bare W(110), surface W atom (bonded to 10 W, and to 2 C of the adsorbate; level with the adsorbate-free surface's top heavy atom; one of 2 alike) beside reacted hexafluorobutadiene (split into 3 × F (on W) and C4F3 (on W)), coverage 0.88 per nm² by r2SCAN+rVV10 (remark: other products may be lower) => shortest bond length W-W 2.64 Å, longest bond length W-W 3.17 Å, shortest bond length W-C (to the adsorbate) 2.16 Å, longest bond length W-C (to the adsorbate) 2.25 Å